Q: What does RPBE on rescaled r2SCAN geometries give for hydrogen trapped by the nitrogen vacancy in Ta5N6 (space group P63/mcm) (H coordinated by 4 Ta, vacancy formation energy included, H referenced to H2 gas and removed N to elemental N) (remark: not checked against measurements; the real crystal is probably full of vacancies, unlike this ideal one)?
A: The energy of solution ΔE_sol (ZPE not included) is 1.67 eV and the impurity solution energy after r2SCAN zero-point correction is 1.73 eV.